First-principles data

Au3CuSn4 in P2/m by r2SCAN → formation enthalpy -0.1 eV/atom